DFT results

Within DFT (PBEsol), the band of the torsion of OH bonded to Si (2 modes per cell) at the reacting site after the step O-H* + Hf(OMe)4 → O-Hf(OMe)3* + MeOH on α-cristobalite SiO2(101) with 4.9 single silanols per nm² (1.6 nm² cell) (remark: not checked against measurements; the product may have lower forms; rough, from few k-points) is found to have an IR intensity per cell summed over both in-plane directions of 22 km/mol.
Within RPBE//r²SCAN+rVV10, the ligand transfer Cl* + H(Me2amd) → Me2amd* + HCl (Me2amd = N,N'-dimethylacetamidinate), which hands Me2amd to a top Hf atom (originally bonded to 4 O and 3 Cl) on chlorine-terminated m-HfO$_2$($\bar{1}$11) with a Cl surface density of 9.2 nm⁻² (in-plane supercell area: 1.31 nm2) (remark: r2SCAN+rVV10 missed its lab check on barriers; a far lower form of the product probably exists; a lower path may exist; a surface atom is also pulled from its site; includes the strain of a crowded layer; the saddle may be that of another motion) is found to have a reverse reaction barrier with the products still adsorbed of 0.22 eV.
A C atom (bonded to 3 H and C; 1.8 Å above the adsorbate-free surface's top heavy atom) of intact adsorbed Ti(OiPr)4 on beta-Si$_3$N$_4$ (0001) (clean surface) (coverage 0.67 × 10¹⁴ cm⁻²) was studied in r²SCAN+rVV10 (remark: the surface is metastable, as it has a lower form), where its C-H bond length (min) equals 1.09 Å, its longest C–H bond length equals 1.13 Å and its r(C-C) equals 1.52 Å.
Within optB88-vdW//rev-vdW-DF2, the reaction Rh(CH2CHCHCH2)(Cp)* → Rh(CH2CHCCH2)(Cp)* + H* on Rh(211) precovered with 7.3 CO per nm² (periodic surface cell of 1.78 square nanometres) (remark: the same calculation in rev-vdW-DF2 missed its lab check on clean surfaces' barriers) is found to have an E$_{TS}$ − E$_{IS}$, with the adsorbed reactant as initial state of 0.91 eV and an E$_{TS}$ − E(gas-phase reactant) of -2.28 eV.
Within hybrid DFT (HSE06), chromium on the hafnium site ($\mathrm{Cr_{Hf}}$) in ordered Hf$_{0.5}$Zr$_{0.5}$O$_2$ (Pc, monoclinic) (polar orthorhombic phase, Hf and Zr in alternate (001) planes, charge -1, spin 3/2, about C1 symmetry, nucleus: O with 1 Cr at 2.10 Å, 2 Zr at 2.13 to 2.30 Å and 1 Hf at 2.24 Å, 2.1 Å from the atom with the most spin) (remark: the sign means little, as η is near 1) is found to have a ¹⁷O NQCC of 1.18 MHz and an electric field gradient asymmetry parameter of 0.98.
the fluorine-containing Σ = 3 (112)[1$\bar{1}$0] symmetrical tilt boundary in face-centred cubic Al (Al-site substitution, solute areal density 1.28 nm⁻²) was studied in LAK + Landauer transport (remark: the same calculation in r2SCAN missed its lab check on pure metals' clean boundaries; may not be converged), where its ΔRA relative to the clean boundary equals 0.080 fΩ m², its AR equals 0.430 fΩ m², its average electron reflection coefficient equals 37.4 % and its area-normalised Landauer conductance, G/A equals 0.8689 ×10¹⁵ S/m².
Within r²SCAN on HSE06 geometries, the yttrium-scandium pair ($\mathrm{Y_{Zr}}$–$\mathrm{Sc_{Zr}}$) in monoclinic zirconium(IV) oxide (charge -1, spin 1/2, about C1 symmetry, nucleus: O with 2 Zr at 2.05 to 2.12 Å and 1 Sc at 2.08 Å, 2.8 Å from the atom with the most spin) (remark: this charge is never the stable one) is found to have a ¹⁷O NQCC of -1.38 MHz and a ∫(ρ↑ − ρ↓) dV over the atom's Voronoi cell of 0.067 electrons.
Within DD-r²SCAN, vanadium on the silicon site paired with sulfur on the carbon site in 4H-carborundum (energetically preferred configuration in each charge state) (remark: not checked against measurements) is found to have a min eig(P$_{ij}$), elastic dipole tensor, q = +2, E$_F$ − E$_{VBM}$ = 0 (positive for expansion) of 1.0 eV, an elastic dipole tensor, middle principal component, q = +2, E$_F$ at VBM, positive if the defect expands the lattice of 24.7 eV and an elastic dipole tensor, max. principal value (q = +2, E$_F$ at VBM, > 0 for expansion) of 25.0 eV.
Within hybrid DFT (HSE06), interstitial hydrogen near the Al$_2$O$_3$/Ge(001) heterointerface (0.9 Å into the amorphous Al2O3 from interface 1, the upper (001) face of Ge against Al2O3, bonded to 1 O at charge +1, bonded to 1 O at charge -1) (remark: one site in one model; the H stays a proton, with its electrons on the stack's own atoms) is found to have a total spin moment in charge state -1 of 0.00 Bohr magnetons, a shortest bond length of the H atom, to O, charge state -1 of 1.021 Å and an IAO charge of the H atom, charge state -1 of 0.38 e.
A Zr atom (bonded to 4 Cl, and to 2 Ge of the surface) of intact adsorbed ZrCl4 on adsorbate-free (100) surface of Si$_{0.5}$Ge$_{0.5}$ with p(2×2)-ordered tilted dimers (coverage 0.82 × 10¹⁴ cm⁻²) was studied in r²SCAN on r²SCAN+rVV10 geometries (remark: one random arrangement of the alloy), where its Bader atomic charge q(Zr) in the electronic ground state equals 2.20 e.
Sn at the bcc Mo Σ19(116)[1$\bar{1}$0] STGB (Mo-site substitution, solute areal density 3.27 nm⁻²) was studied in DFT (r2SCAN) (remark: the solute changed the boundary's structure), where its closest Sn-Mo approach equals 2.72 Å, its net Bader charge of the Sn solute atom equals -0.19 e and its change in grain boundary normal expansion with respect to the clean boundary equals 0.10 Å.
the gas-phase proton-transfer reaction Ta(NH$_2$)Cl$_4$ + NH$_3$ → Ta(NH$_2$)$_2$Cl$_3$ + HCl was studied in transition-state theory with Eckart tunneling on r²SCAN-D4//ωB97X-D3(BJ) (remark: the same calculation in ωB97M-V missed its lab check on rates), where its base-10 logarithm of the limiting high-pressure rate constant k$_∞$ in cm³ molecule⁻¹ s⁻¹ at 100 °C equals -20.0, its base-10 logarithm of the limiting high-pressure rate constant k$_∞$ in cm³ molecule⁻¹ s⁻¹ at 200 °C equals -18.5, its base-10 logarithm of the limiting high-pressure rate constant k$_∞$ in cm³ molecule⁻¹ s⁻¹ at 300 °C equals -17.6 and its base-10 logarithm of the limiting high-pressure rate constant k$_∞$ in cm³ molecule⁻¹ s⁻¹ at 400 °C equals -16.8.
A Ga atom (bonded to 4 O; 2.72 Å from the defect) at an O vacancy holding two H (charge +2; as one H on metal and a hydroxyl; the missing O was bonded to 3 Ga; nearest metals Ga at 1.9 Å, Ga at 2.3 Å, Ga at 2.5 Å, Ga at 2.7 Å and Ga at 2.9 Å) in amorphous Ga2O3 was studied in LAK on r²SCAN geometries (remark: such values missed their lab check; a learned potential made the glass), where its ⁷¹Ga NMR quadrupolar coupling parameter C_Q equals 8.9 MHz.
Within optB88-vdW//rev-vdW-DF2, the reaction HfBr* + H* → Hf* + HBr* on Hf/N-terminated HfN(100) (remark: the same calculation in rev-vdW-DF2 missed its lab check; freeing the products takes more than this barrier; probably too high; only an estimate, as no saddle converged; a reactant or product has no intact minimum) is found to have a barrier height from the separately adsorbed reactants of 3.31 eV.
Within PBEsol on HSE06 geometries, the tellurium-silicon pair ($\mathrm{Te_{P}}$–$\mathrm{Si_{Ga}}$) in GaP (gallium monophosphide) (charge +1, spin 1/2, about C3v symmetry, nucleus: P with 1 Si at 2.24 Å and 3 Ga at 2.37 to 2.39 Å, 2.24 Å from the atom with the most spin, mean of 3 alike) (remark: this charge is never the stable one; the isotropic part lacks core polarization; in a test radical the isotropic part was over 25% off the all-electron value) is found to have a ³¹P isotropic hyperfine interaction a$_{iso}$ of 201 MHz and a ³¹P dipolar HFC A$_{dip}$ (A∥ = A$_{iso}$ + 2A_dip) of 6.03 MHz.
HfO$_2$ (polar orthorhombic Pca2₁) doped with Gd on 6.25% of the cation sublattice and charge-balanced by vacancies on 1.56% of O sites ((001) film under +3% biaxial strain, one quasirandom Hf$_{30}$Gd$_2$O$_{63}$ supercell, lowest of the unconstrained polarization-reversal paths found, 32 f.u. reversed) was studied in r²SCAN+rVV10 (remark: 4f levels left out), where its transition-state volume per cation equals 35.16 Å^3 and its calculated energy gap (at the transition state) equals 3.83 eV.